1. CuGaSe2(110) [I-42d] on top of ZrSe3(001) [P21/m]: r²SCAN+rVV10 with HSE06 band edges valence band offset of CuGaSe2 with respect to ZrSe3 0.03 eV, conduction band offset of CuGaSe2 with respect to ZrSe3 0.45 eV
2. CrN(100) [Fm-3m] on top of Ba3TiS5(001) [I4/mcm]: r²SCAN+rVV10 with HSE06 band edges valence band offset of CrN with respect to Ba3TiS5 -0.35 eV, conduction band offset of CrN with respect to Ba3TiS5 -0.93 eV
3. CuGaS2(110) [I-42d] on top of GaP(110) [F-43m]: r²SCAN+rVV10 with dielectric-dependent hybrid r²SCAN band edges valence band offset of CuGaS2 with respect to GaP -0.08 eV
4. Cu2SiSe3(010) [Cc] on top of ZrSe3(001) [P21/m]: r²SCAN+rVV10 with HSE06 band edges valence band offset of Cu2SiSe3 with respect to ZrSe3 0.03 eV, conduction band offset of Cu2SiSe3 with respect to ZrSe3 0.50 eV
5. SrO2(001) [I4/mmm] on top of MoTe2(0001) [P63/mmc]: r²SCAN+rVV10 with HSE06 band edges valence band offset of SrO2 with respect to MoTe2 -1.11 eV, conduction band offset of SrO2 with respect to MoTe2 2.38 eV
6. K2MgH4(001) [I4/mmm] on top of InGaAs2(100) [P-4m2] [zincblende (110)]: r²SCAN+rVV10 with HSE06 band edges valence band offset of K2MgH4 with respect to InGaAs2 -2.15 eV, conduction band offset of K2MgH4 with respect to InGaAs2 1.90 eV
7. Bi2In4S9(001) [P21/m] on top of KLaO2(10-14) [R-3m]: r²SCAN+rVV10 with HSE06 band edges valence band offset of Bi2In4S9 with respect to KLaO2 0.46 eV, conduction band offset of Bi2In4S9 with respect to KLaO2 -2.37 eV
8. AlInP2(112) [P-4m2] [zincblende (110)] on top of KHgF3(110) [Pm-3m]: r²SCAN+rVV10 with HSE06 band edges valence band offset of AlInP2 with respect to KHgF3 1.21 eV, conduction band offset of AlInP2 with respect to KHgF3 1.23 eV
9. SmSF(001) [P4/nmm] on top of InP(100) [F-43m]: r²SCAN+rVV10 with HSE06 band edges (remark: 4f levels left out) valence band offset of SmSF with respect to InP -1.83 eV, conduction band offset of SmSF with respect to InP -1.18 eV
10. AlInAs2(100) [P-4m2] [zincblende (110)] on top of SrGd2O4(001) [Pnma]: r²SCAN+rVV10 with HSE06 band edges (remark: 4f levels left out) valence band offset of AlInAs2 with respect to SrGd2O4 2.49 eV, conduction band offset of AlInAs2 with respect to SrGd2O4 -1.20 eV
11. Ga2Se3(010) [Cc] on top of MgAl2Se4(0001) [R-3m]: r²SCAN+rVV10 with HSE06 band edges valence band offset of Ga2Se3 with respect to MgAl2Se4 -0.36 eV, conduction band offset of Ga2Se3 with respect to MgAl2Se4 -0.26 eV
12. CrCl3(0001) [R-3] on top of CaMg2Sb2(0001) [P-3m1]: r²SCAN+rVV10 with HSE06 band edges valence band offset of CrCl3 with respect to CaMg2Sb2 -3.07 eV, conduction band offset of CrCl3 with respect to CaMg2Sb2 -0.33 eV
13. RbHoO2(0001) [R-3m] on top of NbO2(100) [I41/a]: r²SCAN+rVV10 with HSE06 band edges (remark: 4f levels left out) valence band offset of RbHoO2 with respect to NbO2 0.35 eV, conduction band offset of RbHoO2 with respect to NbO2 3.90 eV
14. ZnSnSb2(100) [I-42d] on top of InSb(100) [F-43m], coincidence cell 2: r²SCAN+rVV10 with dielectric-dependent hybrid r²SCAN band edges (remark: not checked against measurements) valence band offset of ZnSnSb2 with respect to InSb 0.08 eV, conduction band offset of ZnSnSb2 with respect to InSb 0.34 eV
15. Cs2P3(001) [Fmmm] on top of GaN(10-10) [P63mc]: r²SCAN+rVV10 with HSE06 band edges valence band offset of Cs2P3 with respect to GaN 2.94 eV, conduction band offset of Cs2P3 with respect to GaN 1.13 eV
16. F-43m CdSe(110) on P-3m1 MgCl2(0001): r²SCAN+rVV10 with HSE06 band edges valence band offset of CdSe with respect to MgCl2 2.85 eV, conduction band offset of CdSe with respect to MgCl2 -2.76 eV